Computed values

surface reaction PF₂_ads → PF_ads + F_ads on RuAl(110), Al/Ru termination by harmonic transition-state theory on r²SCAN+rVV10//rev-vdW-DF2 (remark: the same calculation in rev-vdW-DF2 missed its lab check on barriers; the slab's lower magnetic state isn't used) → log10 of the forward rate constant in s⁻¹ at 200 °C 9.5, log10 of the forward rate constant in s⁻¹ at 300 °C 10.1, log10 of the forward rate constant in s⁻¹ at 400 °C 10.5, log10 of the backward rate constant in site⁻¹ s⁻¹ at 300 °C and unit coverages 8.4
RhH(PF₃)₂* + H* -> Rh(PF₃)₂* + H₂* on Al/Rh-terminated RhAl (110) by harmonic transition-state theory on rev-vdW-DF2 (remark: this method missed its lab check on barriers; only an estimate, as no saddle converged) → log10 k_fwd (s⁻¹ per site, unit coverages) at 200 °C 9.2, log10 k_fwd (s⁻¹ per site, unit coverages) at 300 °C 9.9, log10 k_fwd (s⁻¹ per site, unit coverages) at 400 °C 10.5, log10 of the backward rate constant in site⁻¹ s⁻¹ at 300 °C and unit coverages 11.7
reaction Cu(acac)2* → Cu(CH3C(O)CHC(CH2)O)(acac)* + H* on Al/Cu-terminated θ-CuAl2(101), acac: acetylacetonate by harmonic transition-state theory on RPBE//rev-vdW-DF2 (remark: it probably has a faster way to split) → log10 of the forward rate constant in s⁻¹ at 200 °C 2.4, log10 of the forward rate constant in s⁻¹ at 300 °C 4.1, log10 of the forward rate constant in s⁻¹ at 400 °C 5.2, log10 of the backward rate constant in site⁻¹ s⁻¹ at 300 °C and unit coverages 9.0, log₁₀ of the surface reaction probability per collision from the gas phase at 300 °C 0.0
RhCl(PF₃)₂* + B* → Rh(PF₃)₂* + BCl* on Rh(211) (11.2 B/nm² precoverage), cell cross-section 1.78 nm^2 by harmonic transition-state theory on r²SCAN+rVV10//rev-vdW-DF2 (remark: the same calculation in rev-vdW-DF2 missed its lab check on clean surfaces' barriers; the surface itself rearranges; a bond is so stretched that an adsorbate may be little more than its pieces; it may split as it lands; the slab's lower magnetic state isn't used; may be too fast, as any rise to the separated fragments isn't counted) → log10 k_fwd (s⁻¹ per site, unit coverages) at 200 °C 1.0, log10 k_fwd (s⁻¹ per site, unit coverages) at 300 °C 3.1, log10 k_fwd (s⁻¹ per site, unit coverages) at 400 °C 4.6
CH₃OH(ads) → CH₃O(ads) + H(ads) on Mo(110) at a CO precoverage of 7.1 nm⁻², cell cross-section 1.12 nm^2 by harmonic transition-state theory on optB88-vdW//rev-vdW-DF2 (remark: the same calculation in rev-vdW-DF2 missed its lab check on clean surfaces' barriers; the barrier may be too high, as the path starts above the reactants' lowest state) → log10 of the forward rate constant in s⁻¹ at 200 °C 9.1, log10 of the forward rate constant in s⁻¹ at 300 °C 9.9, log10 of the forward rate constant in s⁻¹ at 400 °C 10.4, log10 of the backward rate constant in site⁻¹ s⁻¹ at 300 °C and unit coverages 0.0
IrCl(CO)₃* → Ir(CO)₃* + Cl* on Ir(111) precovered with 21.3 B/nm², cell cross-section 1.03 nm^2 by harmonic transition-state theory on rev-vdW-DF2 (remark: this method missed its lab check on clean surfaces' barriers; the surface itself rearranges; an adsorbed state may be short-lived; the layer rearranges into a higher form than its reference, and a lower one may exist; the search may have missed a lower arrangement of the layer; no saddle, as the path falls straight to the products; may be too fast, as any rise to the separated fragments isn't counted) → log10 of the forward rate constant in s⁻¹ at 200 °C 12.4, log10 of the forward rate constant in s⁻¹ at 300 °C 12.6, log10 of the forward rate constant in s⁻¹ at 400 °C 12.7
reaction TaCp(NH)* → Ta(Cp)* + NH* on N-terminated ε-TaN(10-11) by harmonic transition-state theory on r²SCAN+rVV10//rev-vdW-DF2 (remark: the same calculation in rev-vdW-DF2 missed its lab check on barriers; no saddle was found on the path) → log10 of the forward rate constant in s⁻¹ at 200 °C 7.9, log10 of the forward rate constant in s⁻¹ at 300 °C 9.0, log10 of the forward rate constant in s⁻¹ at 400 °C 9.7, log10 of the backward rate constant in site⁻¹ s⁻¹ at 300 °C and unit coverages 8.9
reaction Me-amd* → CH3NC(CH3)NCH2* + H* on Ru(10-15) precovered with 3.0 O per nm², 1.35 nm² cell, Me-amd: N,N'-dimethylacetamidinate by harmonic transition-state theory on RPBE//rev-vdW-DF2 → log10 of the forward rate constant in s⁻¹ at 200 °C 7.3, log10 of the forward rate constant in s⁻¹ at 300 °C 8.1, log10 of the forward rate constant in s⁻¹ at 400 °C 8.7, log10 of the backward rate constant in site⁻¹ s⁻¹ at 300 °C and unit coverages 13.1
the reaction HfCp2Cl2* → HfCp2Cl* + Cl* on Hf/N-terminated HfN(100) by harmonic transition-state theory on RPBE//rev-vdW-DF2 (remark: the saddle has no imaginary mode on a rigid slab) → log10 of the forward rate constant in s⁻¹ at 200 °C 4.3, log10 of the forward rate constant in s⁻¹ at 300 °C 5.7, log10 of the forward rate constant in s⁻¹ at 400 °C 6.7, log10 of the backward rate constant in site⁻¹ s⁻¹ at 300 °C and unit coverages 4.9, log₁₀ of the surface reaction probability per collision from the gas phase at 300 °C -6.6
dissociation of adsorbed AlClI into AlI* and Cl* on Al-terminated NiAl(100) by harmonic transition-state theory on optB88-vdW//rev-vdW-DF2 (remark: the same calculation in rev-vdW-DF2 missed its lab check on barriers) → log10 of the forward rate constant in s⁻¹ at 200 °C 10.1, log10 of the forward rate constant in s⁻¹ at 300 °C 10.5, log10 of the forward rate constant in s⁻¹ at 400 °C 10.8, log10 of the backward rate constant in site⁻¹ s⁻¹ at 300 °C and unit coverages 6.7
step Al(C₂H₅)₃I* + ZrI₃* → Al(C₂H₅)₂I* + Zr(C₂H₅)I₃* on ZrAl₃(110) (D0_23 structure, Al-terminated) by harmonic transition-state theory on rev-vdW-DF2 (remark: this method missed its lab check on barriers; a reactant or product has no intact minimum) → log10 k_fwd (s⁻¹ per site, unit coverages) at 200 °C 5.5, log10 k_fwd (s⁻¹ per site, unit coverages) at 300 °C 6.5, log10 k_fwd (s⁻¹ per site, unit coverages) at 400 °C 7.2
SiCl-elimination step cyclo[CH(SiCl)CHCHCHCH]* → (Cp)* + SiCl* on a Mo/Si-terminated tetragonal MoSi₂(110) slab by harmonic transition-state theory on RPBE//rev-vdW-DF2 → log10 of the forward rate constant in s⁻¹ at 200 °C 6.3, log10 of the forward rate constant in s⁻¹ at 300 °C 7.6, log10 of the forward rate constant in s⁻¹ at 400 °C 8.6, log10 of the backward rate constant in site⁻¹ s⁻¹ at 300 °C and unit coverages 8.4
SiHN(C(CH₃)(NCH(CH₃)₂))(CH(CH₃)₂)* → iPr-amd* + SiH* on the Co/Si-terminated CoSi₂(110) surface, iPr-amd: N,N'-diisopropylacetamidinate by harmonic transition-state theory on RPBE//rev-vdW-DF2 (remark: the barrier may be too low, as DFT didn't follow the whole path) → log10 of the forward rate constant in s⁻¹ at 200 °C 10.0, log10 of the forward rate constant in s⁻¹ at 300 °C 10.7, log10 of the forward rate constant in s⁻¹ at 400 °C 11.1, log10 of the backward rate constant in site⁻¹ s⁻¹ at 300 °C and unit coverages 2.4
the reaction SiH2Cl2* → SiHCl2* + H* on Si-terminated TaSi2(10-12) precovered with 17.7 Ta per nm², 1.53 nm² cell by harmonic transition-state theory on rev-vdW-DF2 (remark: this method missed its lab check on clean surfaces' barriers; the surface itself rearranges; an adsorbed state may be short-lived; it may split as it lands; the layer has a lower arrangement that the search missed; the barrier may be far too high, as the path may not begin at the reactant's lowest pose; the saddle is mainly another motion than the bond's breaking; further bonds break past the saddle) → log10 of the forward rate constant in s⁻¹ at 200 °C -14.8, log10 of the forward rate constant in s⁻¹ at 300 °C -9.7, log10 of the forward rate constant in s⁻¹ at 400 °C -6.2
SiH₂I₂* dissociation into SiH₂I* and I* on Si-terminated Mo₃Si(110) with 14.8 preadsorbed F atoms per nm², cell cross-section 1.35 nm^2 by harmonic transition-state theory on rev-vdW-DF2 (remark: this method missed its lab check on clean surfaces' barriers; the surface itself rearranges; the layer rearranges into a lower form than its reference; an adsorbed state may be short-lived; it may split as it lands; the layer has a lower arrangement that the search missed; counts from the reactant's rearranged layer; the top may be too high, as its layer is in a higher form than the reactant's; may include a further rebuilding of the surface; only an estimate, as no saddle converged) → log10 of the forward rate constant in s⁻¹ at 200 °C -12.1, log10 of the forward rate constant in s⁻¹ at 300 °C -8.0, log10 of the forward rate constant in s⁻¹ at 400 °C -5.1
SiH₄* dissociation into SiH₃* and H* on Si-terminated NbSi₂(101̄2) with 9.1 preadsorbed Cl atoms per nm², cell cross-section 1.53 nm^2 by harmonic transition-state theory on r²SCAN+rVV10//rev-vdW-DF2 (remark: the same calculation in rev-vdW-DF2 missed its lab check on clean surfaces' barriers; the surface itself rearranges; an adsorbed state may be short-lived; the layer has a lower arrangement that the search missed; the layer rearranges into a higher form than its reference, and a lower one may exist; the search may have missed a lower arrangement of the layer; may include a further rebuilding of the surface; the barrier may be far too high, as the top wasn't joined to the reactant; no saddle, as the path falls straight to the products) → log10 of the forward rate constant in s⁻¹ at 200 °C 5.3, log10 of the forward rate constant in s⁻¹ at 300 °C 6.1, log10 of the forward rate constant in s⁻¹ at 400 °C 6.7
the reaction H2* → 2 H* on Si-terminated PtSi(011) (axes b < a < c) precovered with 12.7 Pt per nm², 1.58 nm² cell by harmonic transition-state theory on optB88-vdW//rev-vdW-DF2 (remark: the same calculation in rev-vdW-DF2 missed its lab check on clean surfaces' barriers; the surface itself rearranges; the layer rearranges into a lower form than its reference; it may split as it lands; the layer has a lower arrangement that the search missed; counts from the reactant's rearranged layer; the layer is metastable) → log10 of the forward rate constant in s⁻¹ at 200 °C 12.8, log10 of the forward rate constant in s⁻¹ at 300 °C 12.9, log10 of the forward rate constant in s⁻¹ at 400 °C 12.9
Ni(CH₂CHCH₂)₂* dissociation to Ni(CH₂CHCH₂)* and CH₂CHCH₂* on the Si-terminated NiSi₂(111) surface at a precoverage of 7.8 H nm⁻², cell cross-section 1.15 nm^2 by harmonic transition-state theory on RPBE//rev-vdW-DF2 (remark: the layer rearranges into a higher form than its reference, and a lower one may exist; may be too fast, as any rise to the separated fragments isn't counted) → log10 of the forward rate constant in s⁻¹ at 200 °C 11.3, log10 of the forward rate constant in s⁻¹ at 300 °C 11.8, log10 of the forward rate constant in s⁻¹ at 400 °C 12.0
SiH₂I₂(ads) → SiH₂I(ads) + I(ads) on iPr-amd-precovered (1.3 nm⁻²) Co/Si-terminated CoSi(100), 1.56 nm² cell, iPr-amd: N,N'-diisopropylacetamidinate by harmonic transition-state theory on rev-vdW-DF2 (remark: this method missed its lab check on clean surfaces' barriers) → log10 of the forward rate constant in s⁻¹ at 200 °C 6.5, log10 of the forward rate constant in s⁻¹ at 300 °C 7.6, log10 of the forward rate constant in s⁻¹ at 400 °C 8.4, log10 of the backward rate constant in site⁻¹ s⁻¹ at 300 °C and unit coverages -1.9, base-10 logarithm of the reaction probability per incident gas molecule at 300 °C, if not blocked by the layer 0.0
the reaction Ni(CH2CHCH2)(Cp)* → Ni(Cp)* + CH2CHCH2* on Ni-terminated δ-Ni2Si(100) (axes b < a < c) precovered with 13.4 Si per nm², 1.05 nm² cell by harmonic transition-state theory on rev-vdW-DF2 (remark: this method missed its lab check on clean surfaces' barriers; the surface itself rearranges; may be too fast, as any rise to the separated fragments isn't counted) → log10 of the forward rate constant in s⁻¹ at 200 °C 12.2, log10 of the forward rate constant in s⁻¹ at 300 °C 12.4, log10 of the forward rate constant in s⁻¹ at 400 °C 12.6, log₁₀ of the surface reaction probability per collision from the gas phase at 300 °C 0.0